{"formula": "ZnCu2SiSe2S2", "sg": "C2, No. 5", "xc": "HSE06", "heat of formation [eV atom⁻¹]": -0.62}
{"formula": "CoFe3B4", "sg": "Pm, No. 6", "xc": "r²SCAN", "heat of formation [eV atom⁻¹]": -0.24}